Crystal, Functional, Remark, Result
amorphous Ni55Hf25Zr20, r²SCAN, a learned potential made the glass, mass density 10.1 g/cc
amorphous Si47La33Sr20 oxide, HSE, a learned potential made the glass, calculated bandgap energy with band tails included 5.573 eV
amorphous (HfO2)0.51(TiO2)0.49, r2SCAN+rVV10, a learned potential made the glass, specific heat capacity in the harmonic approximation at 500 K 0.451 kJ/(kg K); specific heat capacity in the harmonic approximation at 600 K 0.468 kJ/(kg K)
amorphous (HfO2)0.741(ZrO2)0.201(Nb2O5)0.058, r2SCAN+rVV10, a learned potential made the glass, mass density 8.16 g/cc